Calculated properties

[PBEsol] tetragonal silver mercury aluminum sulfide AgHg₂AlS₄(1 0 0) slab (I4̄2m, #121), 11.5 Å thin film: electron affinity (EA) = 5.02 eV
[r2SCAN+D3(BJ)] monoclinic Zr₃S₂Se₄ (C2/m, #12), two-dimensional structure, 1-layer-thick film: electron affinity (EA) = 5.16 eV
[PBEsol] Ge₂O₃, S-for-O substitution in a sheet, 1/18 substitution (remark: doubtful): electron affinity (EA) = 2.60 eV
[rVV10] monoclinic Bi₂Sb₄Se₃Te₆ (Cm, #8), two-dimensional structure, 1-layer-thick film (remark: doubtful): electron affinity (EA) = 4.66 eV
[HISS] RbIF, (101) film, about 8 Å thick (on the ordered crystal's own axes), with Cs for the outermost Rb: electron affinity (EA) = 1.79 eV
[PBEsol] orthorhombic SnSi₂Ge₃(1 1 0) slab (Cmc2₁, #36), slab thickness 7.9 Å, H-passivated: electron affinity (EA) = 3.31 eV
[PBEsol] RbKMnF6 (F-43m), (110) surface, 5.9 Å film: electron affinity (EA) = 4.39 eV
[LDA] tetragonal cesium nickel hydride Cs₂NiH₄(1 0 0) slab (I4/mmm, #139), 12.2 Å thin film: electron affinity (EA) = 1.70 eV
[PBEsol] Pb3SSeTe (P21/m), (110) surface, 7.7 Å film: electron affinity (EA) = 3.70 eV
[LDA] monoclinic W₃MoS₄Te₄ (Cm, #8), two-dimensional structure, 1-layer-thick film: electron affinity (EA) = 4.02 eV
[PBEsol] orthorhombic Pb₂SeTe(1 0 0) slab (Pmmn, #59), 8.8 Å thin film: electron affinity (EA) = 3.89 eV
[r2SCAN] tetragonal cesium potassium palladium hydride CsKPdH₂(1 1 0) slab (I4mm, #107), 12.0 Å thin film: electron affinity (EA) = 1.33 eV
[r2SCAN] trigonal InAl₂PSb₂(112̄0) slab (P3m1, #156), 4.3 Å thin film: electron affinity (EA) = 3.61 eV
[HISS] ZnPS₃, two-dimensional structure: electron affinity (EA) = 2.79 eV
[LDA] tetragonal Li₄SSe(1 0 1) slab (P4/mmm, #123), 16.7 Å thin film: electron affinity (EA) = 1.71 eV
[LDA] rhombohedral SiC (R3m, #160), two-dimensional structure, 1-layer-thick film: electron affinity (EA) = 2.75 eV [experimental value: SiC (phase not stated): electron affinity 4 eV]
[HISS] Ge₂SnF₈, two-dimensional structure: electron affinity (EA) = 2.69 eV
[sX-LDA] trigonal BiSeBr (P3m1, #156), two-dimensional structure, 1-layer-thick film (remark: doubtful): electron affinity (EA) = 4.84 eV
[WC] CsKNa2Te2 (P-3m1), (11-20) surface, 10.7 Å film: electron affinity (EA) = 1.69 eV
[PBEsol] HgGeSe (P21/m), (100) surface, 7.9 Å film: electron affinity (EA) = 4.07 eV
[HSE06] rhombohedral copper cobalt sulfide CuCoS₂(112̄0) slab (R3̄m, #166), 8.3 Å thin film: electron affinity (EA) = 4.90 eV
[MS0] trigonal cesium bismuth chloride Cs₃Bi₂Cl₉(0001) slab (P321, #150), 9.4 Å thin film: electron affinity (EA) = 3.00 eV
[PBEsol] orthorhombic AgInSe₂(0 1 0) slab, 8.5 Å thin film: electron affinity (EA) = 4.50 eV
[HSE06] tetragonal titanium manganese oxide TiMnO₄(1 0 0) slab (I4̄m2, #119), 7.4 Å thin film: electron affinity (EA) = 5.76 eV
[HSE06] hexagonal rubidium zinc phosphide RbZnP(112̄0) slab (P6₃/mmc, #194), 8.1 Å thin film: electron affinity (EA) = 1.90 eV
[EV93] cubic lanthanum iron fluoride LaFeF₆(0 0 1) slab (Fm3̄m, #225), 8.5 Å thin film: electron affinity (EA) = 5.44 eV
[PBEsol] FrTlCl3 (Fm-3m), (110) surface, 11.7 Å film: electron affinity (EA) = 5.17 eV
[LDA] AlSiTe (R-3m), sheet, 2 layers: electron affinity (EA) = 3.57 eV
[HISS] potassium zinc phosphide KZnP, (112̄0)-cut slab, slab thickness of about 10 Å, indexed in the ordered cell, K atoms nearest the surface replaced with Cs: electron affinity (EA) = 1.54 eV
[r2SCAN] monoclinic Al₄PAsSb₂(0 1 0) slab (Cm, #8), 6.2 Å thin film: electron affinity (EA) = 4.97 eV
[r2SCAN] orthorhombic potassium thallium bromide K₂TlBr₃(0 0 1) slab (Immm, #71), 20.9 Å thin film: electron affinity (EA) = 1.19 eV
[HISS+SOC] cubic sodium radium iridium hydride NaRaIrH₆(1 1 0) slab (F4̄3m, #216), 8.4 Å thin film (remark: doubtful: the cells may differ in a second way, such as a distortion that only some of them made, so their differences needn't come from the stated change): electron affinity (EA) = 1.42 eV